Relaxed structures from a DFT study of interstitial As at the 30° Shockley partial in Si (Fd-3m)

They can include metastable forms and reference structures, such as a clean host or a free molecule. Learned potentials proposed many of the starting structures, and made any amorphous part.

The defect in the perfect supercell (AsSi576, charge -1), relaxed in r2SCAN:
577
Lattice="20.0042 -18.8602 0 20.0042 18.8602 0 0 0 15.3993" pbc="T T T"
Si 20 -18.859 0.001
Si 20.002 -16.5 0.001
Si 22.224 -15.72 0.001
Si 22.225 -13.362 0.001
Si 15.562 -13.342 0.001
Si 17.786 -12.564 0
Si 24.447 -12.583 0
Si 11.113 -10.206 -0.001
Si 17.788 -10.209 -0.001
Si 24.45 -10.223 0.001
Si 13.337 -9.424 -0.001
Si 20.011 -9.428 -0.001
Si 13.339 -7.069 -0.001
Si 20.014 -7.072 -0.001
Si 8.888 -6.285 -0.001
Si 15.563 -6.287 -0.001
Si 8.889 -3.929 -0.001
Si 15.565 -3.932 -0.001
Si 35.567 -3.928 0.014
Si 4.438 -3.145 -0.001
Si 11.113 -3.148 -0.001
Si 17.789 -3.15 -0.001
Si 4.438 -0.79 -0.001
Si 11.113 -0.793 -0.001
Si 17.788 -0.794 -0.001
Si 37.782 -0.777 -0.001
Si 6.663 -0.01 0
Si 13.338 -0.011 -0.001
Si 33.341 0.033 0.005
Si 6.661 2.344 0
Si 13.337 2.344 0
Si 20.007 2.352 -0.001
Si 26.673 2.366 -0.001
Si 33.344 2.385 0.002
Si 8.887 3.124 0.002
Si 15.563 3.123 0
Si 28.887 3.176 0.003
Si 35.567 3.165 0.001
Si 8.885 5.476 0.001
Si 15.562 5.477 0.003
Si 22.226 5.5 -0.001
Si 28.888 5.526 0
Si 11.114 6.252 0.009
Si 17.78 6.276 0.001
Si 24.447 6.291 -0.001
Si 31.116 6.299 -0.001
Si 11.109 8.6 0.006
Si 17.778 8.634 0.002
Si 24.445 8.648 -0.001
Si 13.354 9.351 0.036
Si 19.999 9.426 0.001
Si 26.666 9.44 -0.001
Si 20.001 11.784 0.003
Si 26.667 11.794 -0.001
Si 15.569 12.568 0.005
Si 22.222 12.572 0.001
Si 22.22 14.929 0
Si 17.783 15.721 0.006
Si 31.107 -2.97 0.09
Si 31.083 -0.649 0.059
Si 13.391 11.693 0.102
Si 18.892 -15.713 1.925
Si 18.893 -13.355 1.925
Si 25.561 -13.366 1.924
Si 14.448 -12.561 1.926
Si 21.116 -12.573 1.925
Si 14.45 -10.206 1.925
Si 21.119 -10.216 1.925
Si 27.786 -10.225 1.923
Si 9.999 -9.422 1.924
Si 16.674 -9.426 1.924
Si 23.341 -9.432 1.924
Si 10.001 -7.067 1.924
Si 16.676 -7.071 1.924
Si 23.349 -7.073 1.923
Si 30.004 -7.085 1.931
Si 12.225 -6.286 1.923
Si 18.901 -6.29 1.923
Si 25.573 -6.29 1.917
Si 32.216 -6.277 1.933
Si 5.551 -3.926 1.923
Si 12.226 -3.931 1.924
Si 18.904 -3.935 1.922
Si 25.585 -3.929 1.916
Si 32.24 -3.911 1.928
Si 27.816 -3.153 1.891
Si 7.776 -3.146 1.924
Si 14.451 -3.149 1.923
Si 21.127 -3.148 1.921
Si 34.457 -3.131 1.932
Si 1.108 -0.785 1.925
Si 7.776 -0.792 1.925
Si 14.451 -0.794 1.924
Si 21.124 -0.79 1.922
Si 27.788 -0.785 1.922
Si 34.449 -0.771 1.925
Si 3.33 -0.001 1.925
Si 10.001 -0.011 1.926
Si 16.675 -0.012 1.923
Si 23.346 -0.003 1.921
Si 36.672 0.008 1.926
Si 10 2.343 1.927
Si 16.674 2.343 1.925
Si 3.332 2.356 1.925
Si 23.341 2.356 1.922
Si 29.987 2.427 1.949
Si 36.673 2.366 1.925
Si 5.555 3.138 1.925
Si 12.226 3.121 1.929
Si 18.895 3.136 1.924
Si 25.561 3.149 1.923
Si 32.226 3.165 1.928
Si 12.226 5.472 1.933
Si 18.892 5.494 1.926
Si 25.559 5.507 1.924
Si 32.229 5.519 1.926
Si 14.456 6.237 1.942
Si 7.78 6.277 1.924
Si 21.113 6.284 1.924
Si 27.777 6.306 1.926
Si 21.111 8.642 1.925
Si 27.778 8.659 1.924
Si 10.005 9.415 1.924
Si 16.666 9.417 1.928
Si 23.332 9.433 1.924
Si 16.672 11.78 1.933
Si 23.333 11.79 1.926
Si 18.892 12.571 1.93
Si 25.554 12.579 1.923
Si 18.893 14.932 1.929
Si 21.114 15.717 1.927
Si 29.976 0.09 1.968
Si 14.459 8.581 1.951
Si 20.003 -16.501 3.85
Si 22.225 -15.717 3.85
Si 15.558 -13.353 3.849
Si 22.228 -13.359 3.849
Si 17.782 -12.57 3.85
Si 24.451 -12.575 3.849
Si 11.112 -10.204 3.849
Si 17.784 -10.214 3.85
Si 24.455 -10.217 3.849
Si 13.336 -9.424 3.849
Si 20.008 -9.43 3.85
Si 26.678 -9.433 3.849
Si 13.338 -7.069 3.849
Si 20.012 -7.074 3.849
Si 26.681 -7.073 3.847
Si 8.889 -6.283 3.849
Si 15.562 -6.289 3.848
Si 22.236 -6.289 3.848
Si 8.889 -3.929 3.849
Si 15.564 -3.934 3.847
Si 22.241 -3.931 3.846
Si 28.9 -3.926 3.839
Si 17.789 -3.154 3.845
Si 4.443 -3.142 3.85
Si 11.114 -3.148 3.849
Si 24.467 -3.147 3.842
Si 4.442 -0.786 3.85
Si 11.115 -0.793 3.85
Si 17.79 -0.8 3.845
Si 24.454 -0.787 3.848
Si 31.111 -0.769 3.849
Si 6.666 -0.003 3.85
Si 20.009 -0.007 3.846
Si 26.675 0.001 3.846
Si 6.667 2.353 3.85
Si 20.008 2.351 3.847
Si 26.671 2.363 3.849
Si 8.891 3.136 3.85
Si 22.228 3.142 3.846
Si 35.56 3.15 3.85
Si 8.892 5.494 3.85
Si 22.226 5.5 3.847
Si 24.445 6.293 3.846
Si 24.445 8.65 3.847
Si 13.336 9.423 3.848
Si 26.664 9.447 3.845
Si 26.667 11.8 3.847
Si 20.001 -18.859 3.85
Si 28.905 -6.286 3.856
Si 35.562 -3.927 3.856
Si 31.121 -3.136 3.853
Si 37.782 -0.783 3.851
Si 13.339 -0.014 3.85
Si 33.336 0.01 3.851
Si 13.34 2.34 3.853
Si 33.337 2.368 3.85
Si 15.566 3.117 3.856
Si 28.879 3.189 3.867
Si 15.567 5.47 3.863
Si 28.883 5.538 3.859
Si 11.116 6.276 3.852
Si 17.782 6.278 3.852
Si 31.114 6.301 3.85
Si 11.114 8.635 3.852
Si 17.779 8.638 3.853
Si 20.001 9.427 3.851
Si 13.329 11.791 3.858
Si 20.001 11.786 3.855
Si 15.554 12.573 3.853
Si 22.223 12.574 3.852
Si 22.226 14.931 3.851
Si 17.78 15.719 3.854
Si 18.891 -15.715 5.774
Si 18.893 -13.357 5.774
Si 25.563 -13.362 5.774
Si 14.446 -12.567 5.774
Si 21.117 -12.573 5.774
Si 14.448 -10.21 5.773
Si 21.12 -10.216 5.774
Si 27.788 -10.218 5.776
Si 9.998 -9.419 5.773
Si 16.671 -9.429 5.773
Si 23.344 -9.431 5.774
Si 10.001 -7.065 5.774
Si 16.674 -7.073 5.773
Si 23.347 -7.073 5.774
Si 30.009 -7.071 5.787
Si 12.226 -6.285 5.773
Si 18.897 -6.29 5.772
Si 25.572 -6.289 5.775
Si 32.232 -6.287 5.795
Si 5.554 -3.926 5.775
Si 12.227 -3.932 5.773
Si 18.9 -3.934 5.771
Si 25.573 -3.93 5.772
Si 32.222 -3.922 5.785
Si 14.452 -3.153 5.773
Si 7.778 -3.144 5.774
Si 21.122 -3.148 5.769
Si 27.797 -3.144 5.773
Si 34.447 -3.141 5.78
Si 1.108 -0.785 5.775
Si 7.778 -0.788 5.774
Si 14.453 -0.799 5.773
Si 21.119 -0.79 5.771
Si 27.786 -0.783 5.772
Si 34.446 -0.781 5.777
Si 3.33 0 5.774
Si 10.002 -0.006 5.774
Si 16.68 -0.024 5.771
Si 23.34 -0.001 5.771
Si 30.005 0.014 5.774
Si 36.669 0.003 5.776
Si 10.003 2.35 5.774
Si 16.683 2.326 5.77
Si 3.333 2.357 5.774
Si 23.337 2.358 5.771
Si 30 2.376 5.773
Si 36.671 2.362 5.774
Si 5.556 3.141 5.774
Si 12.227 3.132 5.774
Si 18.897 3.133 5.773
Si 25.555 3.153 5.769
Si 32.225 3.156 5.774
Si 12.226 5.489 5.775
Si 18.897 5.492 5.773
Si 25.555 5.511 5.771
Si 32.226 5.512 5.773
Si 7.782 6.283 5.775
Si 14.448 6.277 5.774
Si 21.116 6.284 5.773
Si 27.767 6.328 5.77
Si 14.442 8.641 5.776
Si 21.115 8.642 5.774
Si 27.773 8.675 5.772
Si 10.007 9.428 5.779
Si 16.666 9.427 5.776
Si 23.335 9.433 5.774
Si 16.66 11.787 5.782
Si 23.336 11.79 5.775
Si 18.885 12.572 5.778
Si 25.557 12.579 5.774
Si 18.891 14.931 5.777
Si 21.113 15.717 5.775
Si 19.999 -18.859 7.7
Si 20.002 -16.501 7.699
Si 22.225 -15.717 7.699
Si 15.558 -13.353 7.698
Si 22.228 -13.36 7.699
Si 17.781 -12.57 7.698
Si 24.451 -12.575 7.699
Si 11.112 -10.203 7.697
Si 17.784 -10.214 7.698
Si 24.455 -10.217 7.7
Si 13.336 -9.423 7.697
Si 20.006 -9.431 7.697
Si 26.679 -9.431 7.702
Si 13.339 -7.068 7.698
Si 20.009 -7.074 7.696
Si 26.682 -7.072 7.703
Si 8.888 -6.284 7.699
Si 15.563 -6.288 7.699
Si 22.23 -6.289 7.696
Si 28.907 -6.285 7.718
Si 8.889 -3.93 7.699
Si 15.565 -3.933 7.699
Si 22.232 -3.931 7.694
Si 28.899 -3.921 7.709
Si 35.562 -3.93 7.704
Si 17.79 -3.152 7.699
Si 4.441 -3.142 7.699
Si 11.114 -3.149 7.698
Si 24.454 -3.146 7.694
Si 31.124 -3.133 7.717
Si 4.442 -0.786 7.699
Si 11.114 -0.795 7.697
Si 17.79 -0.798 7.7
Si 24.451 -0.785 7.694
Si 31.111 -0.767 7.7
Si 37.781 -0.784 7.701
Si 6.666 -0.004 7.698
Si 13.339 -0.015 7.696
Si 20.01 -0.006 7.698
Si 26.669 0.013 7.691
Si 33.335 0.011 7.701
Si 13.34 2.338 7.694
Si 6.667 2.353 7.698
Si 20.008 2.351 7.698
Si 26.668 2.372 7.691
Si 33.336 2.369 7.698
Si 8.891 3.135 7.698
Si 15.568 3.109 7.686
Si 22.228 3.141 7.698
Si 28.876 3.199 7.673
Si 35.56 3.15 7.699
Si 8.892 5.493 7.699
Si 15.572 5.458 7.678
Si 22.226 5.5 7.699
Si 28.882 5.544 7.683
Si 11.116 6.276 7.699
Si 17.783 6.276 7.696
Si 24.446 6.292 7.698
Si 31.114 6.304 7.695
Si 11.115 8.635 7.704
Si 17.782 8.636 7.697
Si 24.445 8.649 7.699
Si 13.335 9.427 7.703
Si 20.002 9.427 7.697
Si 26.664 9.445 7.701
Si 13.319 11.796 7.742
Si 20.001 11.785 7.699
Si 26.667 11.798 7.701
Si 15.546 12.57 7.709
Si 22.223 12.574 7.699
Si 22.224 14.931 7.7
Si 17.778 15.717 7.701
Si 18.891 -15.713 9.623
Si 18.893 -13.356 9.623
Si 25.56 -13.367 9.623
Si 14.448 -12.559 9.621
Si 21.115 -12.574 9.622
Si 14.45 -10.205 9.622
Si 21.118 -10.216 9.622
Si 27.787 -10.226 9.627
Si 10 -9.422 9.623
Si 16.674 -9.425 9.623
Si 23.339 -9.432 9.623
Si 10.001 -7.067 9.624
Si 16.677 -7.07 9.623
Si 23.342 -7.072 9.621
Si 30.003 -7.081 9.65
Si 12.226 -6.286 9.623
Si 18.901 -6.289 9.624
Si 25.563 -6.289 9.624
Si 5.551 -3.928 9.625
Si 12.227 -3.931 9.623
Si 18.903 -3.934 9.624
Si 25.565 -3.928 9.618
Si 7.776 -3.148 9.623
Si 14.452 -3.149 9.623
Si 21.126 -3.147 9.623
Si 27.78 -3.127 9.629
Si 34.449 -3.131 9.621
Si 1.106 -0.787 9.624
Si 7.776 -0.793 9.623
Si 14.451 -0.794 9.623
Si 21.123 -0.789 9.623
Si 27.779 -0.765 9.612
Si 34.446 -0.771 9.627
Si 3.329 -0.002 9.623
Si 10 -0.013 9.621
Si 16.676 -0.012 9.623
Si 23.345 -0.002 9.623
Si 36.669 0.008 9.625
Si 29.967 0.11 9.564
Si 10 2.34 9.62
Si 16.674 2.343 9.621
Si 3.331 2.354 9.623
Si 23.341 2.357 9.623
Si 29.983 2.441 9.589
Si 36.672 2.366 9.624
Si 5.554 3.137 9.623
Si 12.225 3.117 9.618
Si 18.895 3.136 9.623
Si 25.561 3.151 9.621
Si 32.226 3.169 9.618
Si 12.226 5.468 9.615
Si 18.893 5.493 9.623
Si 25.558 5.508 9.622
Si 32.229 5.521 9.62
Si 14.462 6.218 9.596
Si 7.779 6.276 9.624
Si 21.113 6.284 9.623
Si 27.777 6.305 9.62
Si 14.469 8.555 9.577
Si 21.111 8.642 9.624
Si 27.778 8.659 9.623
Si 10.005 9.419 9.63
Si 16.666 9.414 9.62
Si 23.333 9.431 9.624
Si 16.667 11.779 9.627
Si 23.332 11.788 9.624
Si 18.888 12.568 9.624
Si 25.554 12.578 9.625
Si 18.888 14.929 9.626
Si 21.11 15.715 9.624
Si 32.219 -6.276 9.697
Si 32.233 -3.9 9.657
Si 20 -16.503 11.548
Si 22.221 -15.723 11.547
Si 22.223 -13.365 11.547
Si 15.564 -13.339 11.546
Si 17.787 -12.562 11.548
Si 24.443 -12.587 11.547
Si 11.113 -10.206 11.548
Si 17.788 -10.207 11.548
Si 24.446 -10.228 11.546
Si 26.664 -9.451 11.549
Si 13.337 -9.424 11.548
Si 20.012 -9.427 11.549
Si 13.339 -7.069 11.548
Si 20.015 -7.071 11.549
Si 26.68 -7.09 11.538
Si 8.888 -6.285 11.549
Si 15.563 -6.287 11.548
Si 8.889 -3.93 11.549
Si 15.565 -3.932 11.548
Si 22.24 -3.929 11.549
Si 28.925 -3.914 11.544
Si 35.554 -3.941 11.538
Si 4.438 -3.146 11.549
Si 11.114 -3.148 11.548
Si 17.789 -3.15 11.548
Si 24.464 -3.146 11.549
Si 31.1 -2.916 11.472
Si 4.438 -0.791 11.549
Si 11.114 -0.793 11.548
Si 17.788 -0.794 11.548
Si 24.459 -0.786 11.547
Si 31.073 -0.604 11.48
Si 6.662 -0.011 11.547
Si 13.338 -0.011 11.548
Si 20.01 -0.005 11.548
Si 26.679 0.01 11.547
Si 33.34 0.042 11.544
Si 40.001 -0.002 11.548
Si 6.66 2.342 11.548
Si 13.337 2.344 11.548
Si 20.007 2.352 11.548
Si 26.672 2.367 11.546
Si 33.347 2.391 11.545
Si 8.885 3.121 11.545
Si 15.563 3.125 11.548
Si 22.229 3.142 11.548
Si 28.888 3.173 11.544
Si 35.569 3.17 11.546
Si 8.883 5.472 11.546
Si 15.561 5.478 11.546
Si 22.226 5.5 11.548
Si 28.888 5.525 11.547
Si 11.111 6.246 11.54
Si 17.78 6.276 11.548
Si 24.447 6.291 11.548
Si 31.116 6.299 11.547
Si 11.112 8.592 11.541
Si 17.777 8.634 11.548
Si 24.445 8.648 11.549
Si 13.37 9.294 11.491
Si 19.998 9.426 11.549
Si 26.666 9.439 11.548
Si 13.405 11.614 11.497
Si 26.667 11.794 11.549
Si 22.22 12.571 11.55
Si 22.219 14.928 11.55
Si 17.77 15.713 11.549
Si 22.239 -6.287 11.55
Si 28.909 -6.304 11.577
Si 37.777 -0.782 11.551
Si 19.998 11.784 11.55
Si 15.562 12.553 11.561
As 31.226 -5.104 12.909
Si 18.908 -15.691 13.474
Si 25.528 -13.41 13.473
Si 18.904 -13.34 13.473
Si 14.449 -12.562 13.473
Si 21.125 -12.564 13.473
Si 27.712 -10.325 13.472
Si 14.45 -10.207 13.473
Si 21.126 -10.209 13.473
Si 10 -9.423 13.473
Si 16.674 -9.426 13.473
Si 23.348 -9.428 13.473
Si 29.929 -7.303 13.499
Si 10.001 -7.068 13.473
Si 16.677 -7.07 13.473
Si 23.356 -7.07 13.475
Si 32.285 -7.015 13.499
Si 12.225 -6.286 13.473
Si 18.901 -6.288 13.473
Si 25.581 -6.294 13.469
Si 5.551 -3.928 13.474
Si 12.227 -3.931 13.473
Si 18.902 -3.932 13.473
Si 25.587 -3.931 13.47
Si 32.278 -3.194 13.514
Si 7.776 -3.147 13.473
Si 14.451 -3.149 13.473
Si 21.126 -3.146 13.473
Si 27.807 -3.135 13.458
Si 34.566 -3.051 13.477
Si 1.098 -0.795 13.474
Si 7.776 -0.791 13.473
Si 14.451 -0.794 13.473
Si 21.123 -0.789 13.473
Si 27.792 -0.776 13.471
Si 34.489 -0.709 13.473
Si 3.319 -0.015 13.474
Si 10 -0.01 13.473
Si 16.675 -0.012 13.473
Si 23.346 -0.001 13.472
Si 29.999 0.052 13.477
Si 36.7 0.061 13.474
Si 3.315 2.336 13.473
Si 10 2.345 13.473
Si 16.674 2.343 13.473
Si 23.341 2.357 13.473
Si 29.997 2.397 13.476
Si 36.693 2.405 13.473
Si 5.534 3.105 13.473
Si 12.225 3.127 13.474
Si 18.895 3.136 13.473
Si 25.561 3.15 13.473
Si 32.228 3.162 13.473
Si 12.223 5.481 13.474
Si 18.892 5.494 13.474
Si 25.558 5.507 13.473
Si 32.229 5.517 13.473
Si 7.737 6.205 13.473
Si 14.45 6.257 13.477
Si 21.113 6.284 13.473
Si 27.777 6.305 13.473
Si 14.45 8.609 13.474
Si 21.111 8.642 13.474
Si 27.779 8.658 13.473
Si 9.921 9.246 13.473
Si 16.665 9.413 13.476
Si 23.333 9.431 13.474
Si 16.672 11.772 13.481
Si 23.333 11.788 13.474
Si 18.888 12.567 13.478
Si 25.555 12.576 13.474
Si 18.881 14.926 13.476
Si 21.103 15.71 13.474
Si 26.672 -9.447 15.396
Si 26.693 -7.082 15.397
Si 22.238 -6.288 15.397
Si 28.928 -6.317 15.389
Si 22.242 -3.93 15.397
Si 28.955 -3.941 15.355
Si 24.467 -3.148 15.393
Si 24.46 -0.788 15.396
Si 20.01 -0.005 15.397
Si 26.68 0.007 15.396
Si 22.229 3.142 15.397
